DFT-r2SCAN predicts that La5ScMg4 [P4/mmm] has a g(EF) of 0.99 per eV per atom.

DFT-r2SCAN gives HfS (hafnium monosulfide) [P6_3/mmc] a g(EF) of 0.33 per eV per atom.